First-principles data

Calculations on Ca₂UN₃ (C2/m, #12) with r²SCAN yield a magnetization M of 0.00 μB/atom.
With r²SCAN, we obtain for the Nb₁₅VMn₁₅Be(101̄4) surface (R3m, #160) (no spin) a specific surface energy of 2.86 J m⁻².
With r2SCAN+rVV10, we obtain for Na8(O2)(OH)6 (P-1) a crystallographic density Dx of 2.27 g/cm^3 and a cohesive energy of 3.48 eV per atom.
Calculations on RuInSi₂P₅ (P1, #1) with r²SCAN yield a clamped-ion permittivity ε∞ computed with the r2SCAN functional of 15.30.
Calculations on Cd3Te2S (P3m1) with r²SCAN yield a rigidity modulus of 15 GPa and an elastic modulus of 40 GPa.
With G0W0 with spin-orbit coupling, we obtain for CsSbSe₃ (Immm, #71) a computed band gap of 1.68 eV.
With r2SCAN+rVV10, we obtain for RbRhS₂ (R3̄m, #166) a crystallographic density Dx of 5.05 g/cm^3, an energy above the convex hull of competing phases of -50 meV/atom and a cohesive energy of 4.13 eV per atom.
With an optimally tuned hybrid (PBE-based), we obtain for Na2BiSbSe4 (P2/m) a tuned short-range exact-exchange mixing parameter of 23.7 % and a Wannier spread Ω of the orbital used for tuning of 3.74 Å².